DFT results

BaAgP [P213] by r²SCAN+rVV10 shifted to the HSE06 gap → direct absorption at 589 nm 30 per μm, efficiency of an ideal solar cell 0.5 μm thick by direct absorption 22.3 %
high-temperature monoclinic BiO$_{4}$P by DFT-r2SCAN → electrons per atom (filled shells, Bi 6s) 1.9, band centre from the valence band top (filled shells, Bi 6s) -7.78 eV, electrons per atom (filled shells, Bi 6p) 1.2, band centre from the valence band top (filled shells, Bi 6p) -4.30 eV, electrons per atom (filled shells, P 3p) 1.0, band centre from the valence band top (filled shells, P 3p) -5.04 eV